DFT results

[PBEsol] ordered Mg0.25Cd0.75S (P21/m, monoclinic): formation energy from the elements = -0.8 eV/atom
[PBEsol] Sc2AlN3 (P-3m1, trigonal), C substitutional on N (next to 3 Al and 3 Sc), 1 of 12 replaced: a-axis length = 3.092 angstrom, cell parameter along the c axis = 7.501 angstrom, average distance from the dopant site to its 6 nearest neighbors = 2.171 angstrom, relative variation of the volume per atom = 1.099 %